Calculated properties

binary-encounter-Bethe (BEB) theory on G0W0 levels//ωB97X-D3(BJ) run on gaseous GeCl3(NC4H8), name: trichloro(pyrrolidino)germane (remark: not checked against measurements) finished: electron-impact ionization rate coefficient (Maxwellian electrons, kT = 2 eV) = 4.7e-16 m³/s, electron-impact ionization rate coefficient (Maxwellian electrons, kT = 3 eV) = 4.4e-15 m³/s, electron-impact ionization rate coefficient (Maxwellian electrons, kT = 5 eV) = 3.2e-14 m³/s, electron-impact ionization rate coefficient (Maxwellian electrons, kT = 10 eV) = 1.8e-13 m³/s